At the r2SCAN meta-GGA level, an O vacancy (charge +2) in amorphous InGaZnO4 of low density (4.75 g/cm³) (remark: not checked against measurements; a learned potential made the glass; without the cell's charged background, about 0.2 eV higher per unit of positive charge; with the core hole its sign may differ; some sites aren't minima in HSE06; some sites include a lasting rearrangement of the glass) shows an initial-state O 1s binding-energy shift (averaged over the O within 4 Å of the defect, relative to the same atoms without it, mean over 36 sites) of 0.26 eV, an initial-state O 1s binding-energy shift (averaged over the O within 4 Å of the defect, relative to the same atoms without it, lowest of 36 sites) of -0.10 eV and an initial-state O 1s binding-energy shift (averaged over the O within 4 Å of the defect, relative to the same atoms without it, highest of 36 sites) of 0.68 eV.
According to DFT (PBEsol), the band of the wag of PH2 bonded to Si (one mode per cell) at the reacting site after the step PH3(g) → PH2* + H* (at the two atoms of one dimer (bare Si and bare Si)) on Si₀.₂₅Ge₀.₇₅(001)-2×1 (clean) (2.5 nm² per periodic cell) (remark: not checked against measurements; the product may have lower forms; rough, from few k-points) has an infrared intensity (per cell, summed over both in-plane directions) of 110 km/mol.
According to HSE06-D3(BJ)//r²SCAN+rVV10, the reaction Ag* + TMEDA(g) → Ag(TMEDA)* (TMEDA = tetramethylethylenediamine) at a top Ag atom (originally bonded to 4 Cl) on (100) surface of AgCl (1.81 nm² slab cell) (remark: not checked against measurements; the whole slab distorted, so it may not be the real surface) has a reaction energy of the ligand's uptake of -1.33 eV.
At the r²SCAN+rVV10 level, a gain peak (mostly the umbrella of CH3 bonded to Pt) in the infrared difference spectrum (after less before, reacting groups only, field normal to the surface, 20 cm-1 line width) of the step Pt(MeCp)Me3 → C9H15Pt* + H* (Pt(MeCp)Me3 dissociates at a C-H bond of the ring's methyl) on pristine Ir(111) slab (1.0 nm² per periodic cell) (remark: not checked against measurements; the product may have lower forms) shows an infrared intensity gained (per cell, as that of one line of the same height) of 40 km/mol.
At the PBE0-D3(BJ)/SMD//B3LYP-D4 level, the aqueous cleavage of the Sn-O bond of SnF3-OSn(OH)3 (a cluster model of SnO2) by F⁻ (3 further explicit waters, etchant at 1 mol/L, an alternative to the lowest path found, a path on which the metal first binds the new group) (remark: this method missed its lab check; the metal has fewer neighbors than in many solids, so may react far more easily than its film; the metal may hold too few waters; ωB97M-V's barriers on metals are below measured ones; forms with a further bridge, which can be much lower, were left out) shows a Gibbs energy barrier at 25 °C (largest rise from the reactants or any minimum reached first) of 86.9 kJ/mol.
At the DD-r²SCAN level, a V(O)-Y(Zr) pair in ZrHfO₄ (No. 7) (O position, neighbour shell 1 Hf + 2 Zr averaging 2.11 Å, spin moment 1 μB at q = +2, 0 μB at q = +1) shows a mass-weighted displacement ΔQ between the charge states (+2/+1) of 3.20 amu^½ Å and a largest displacement of an atom between the charge states (+2/+1) of 0.15 Å.
According to DD-r²SCAN, a Sc(Ga)-F(N) pair in wurtzite GaN (No. 186) (total magnetization (μB): 0 for q = +2, 1 for q = +1) (remark: one charge is never the lowest (negative U); such values missed their lab check) has a relaxation energy (charge +2, from the geometry of charge +1) of 1.55 eV.
According to r²SCAN+rVV10, the reaction Si-H + CH3OH → Si-OCH3 + H2 of one molecule with one Si-H bond in hydrogenated amorphous SiC with 42 atomic percent hydrogen (simulated as Si₄₀C₄₄H₆₀) (at one 1.49 Å bond picked for a low transition state, with the attacked Si bonded to 1 H and 3 C, and the leaving H to 1 Si, before the molecule comes) (remark: the glass is a bond-switching model) has a Bader charge of the attacked Si of 2.72 e and a Bader charge of the leaving H of -0.67 e.